formula & symmetry & functional & remark & result \\
\hline
ordered Sn$_{0.2}$Si$_{0.4}$Ge$_{0.4}$ & No. 8 & GFN1-xTB (tight binding) & - & highest zone-centre vibration of the computed cell 372.7 cm⁻¹; energy of mixing from SnSi4 and SnGe4 in the C2/m structure -65.07 meV/atom \\
cubic calcium metasilicate perovskite & - & LDA & - & calculated band gap 4.2 eV \\
hR24-tungsten triboride & - & HSE & without LO-TO splitting & top optical phonon 999 cm-1 \\
FrNa$_{2}$AsS$_{4}$ & No. 121 & LDA+SOC & doubtful: it includes the strain energy of another functional's geometry & energy of formation -0.8 eV/atom \\